{"compound": "monoclinic hafnia", "space_group": "No. 14", "method": "DFT-PBEsol", "direction-averaged hole mass m_h (harmonic mean) [m₀]": 2.381}
{"compound": "In3GaTe2S2", "space_group": "P3m1", "method": "optB88-vdW", "remark": "doubtful: the gap is so narrow that the bands may be inverted", "direction-averaged hole mass m_h (harmonic mean) [m₀]": 0.171}
{"compound": "trigonal InN3Y2", "space_group": "No. 164", "method": "DFT (LDA)", "remark": "doubtful", "direction-averaged hole mass m_h (harmonic mean) [m₀]": 0.567}
{"compound": "rhombohedral LiNbS3", "space_group": "No. 148", "system": "-1.5% uniaxial strain along [1-100]", "method": "DFT-PBEsol", "direction-averaged hole mass m_h (harmonic mean) [m₀]": 0.695, "strain energy [meV per atom]": 1.037, "stress along the uniaxial loading direction (positive for tension) [GPa]": -1.095}
{"compound": "tetragonal AsBaFZn", "space_group": "No. 129", "method": "LAK", "direction-averaged hole mass m_h (harmonic mean) [m₀]": 0.467}
{"compound": "zinc-blende InP", "space_group": "F-43m", "system": "+1.2% biaxial strain in the (001) plane", "experimental value": "unstrained InP (F-43m): hole mass 0.64 m_e (weighted average)", "method": "DFT-PBE", "direction-averaged hole mass m_h (harmonic mean) [m₀]": 0.110}
{"compound": "AlYO3", "space_group": "P3m1", "method": "DFT (LDA)", "direction-averaged hole mass m_h (harmonic mean) [m₀]": 1.300}
{"compound": "SnGeO2", "space_group": "P4mm", "method": "r2SCAN+rVV10", "direction-averaged hole mass m_h (harmonic mean) [m₀]": 1.097}
{"compound": "tetragonal Ge2O6TiZr", "space_group": "No. 99", "method": "DFT-PBEsol", "direction-averaged hole mass m_h (harmonic mean) [m₀]": 0.639}
{"compound": "Ca3ZnO4", "space_group": "Pm-3m", "method": "DFT-PBE", "remark": "doubtful", "direction-averaged hole mass m_h (harmonic mean) [m₀]": 1.121}
{"compound": "Ba4PdO6", "space_group": "R-3c", "system": "+1.6% biaxial strain in the (10-10) plane", "method": "DFT-r2SCAN", "direction-averaged hole mass m_h (harmonic mean) [m₀]": 1.408, "mean in-plane normal stress in the tension-positive convention [GPa]": 2.393}
{"compound": "monoclinic CdO7PbSi2", "space_group": "No. 5", "method": "DFT-PBEsol", "direction-averaged hole mass m_h (harmonic mean) [m₀]": 1.554}